Computed values

Within HSE06 hybrid DFT, Na2NbVS4 (P-6m2) is found to have a theoretical band-gap energy of 0.5 eV.